compound, space group, system, method, remark, result
Co, Fm-3m, "solute Sn on the (111) surface, unreconstructed, with the B step (close-packed, with a triangular microfacet), on the vicinal (332) surface with terraces 11.3 Å wide, one Sn per 7.3 Å of step, relative to Sn in place of a top-layer Co atom in the terrace's middle", RPBE on rescaled PBEsol geometries, not checked against measurements, "site energy E_site of an impurity substituting for a host Co atom in the step-edge row -0.38 eV; substitutional site energy at a surface-layer Co position at the step bottom 1.34 eV; site energy E_site as an adatom attached to the step edge (bulk reference for the extra host Co atom) -0.06 eV; E_site (solute adatom on the terrace, μ_Co = E_bulk per atom) 0.40 eV"
CdSe, "P6_3mc, No. 186", "Cl_Se at the (0001) I2 stacking fault, +1 charge state, referenced to the corresponding bulk site on the energetically favored side of the polar fault", r²SCAN (VASP), not checked against measurements; uncertain by about 0.01 eV from the potential step across the fault, site energy at 0.4 Å from the fault center toward the anion face (cubic stacking) 0.031 eV; segregation energy in a cubic-stacked layer 3.1 Å from the fault centre towards the cation face 0.055 eV; relative energy of the site in a hexagonally stacked layer 4.0 Å from the fault centre towards the anion-terminated face 0.003 eV; relative energy of the site in a hexagonally stacked layer 11.1 Å from the fault centre towards the anion-terminated face 0.000 eV
Au, "Fm-3m, No. 225", "platinum on a gold site at a coherent twin boundary (CTB) on (111), relative to the bulk site", r²SCAN (VASP), not checked against measurements, segregation energy in a hexagonally stacked layer 0.0 Å from the fault centre 0.037 eV; site energy at 2.4 Å from the fault center (cubic stacking) 0.023 eV; site energy at 4.8 Å from the fault center (cubic stacking) 0.004 eV